crystal; space group; functional; ρ_calc [g/cm^3]; decomposition energy (negative if stable) [meV atom⁻¹]
NaCo2O4 (sodium cobalt oxide); I4_1/amd; r²SCAN+U; 4.81; 114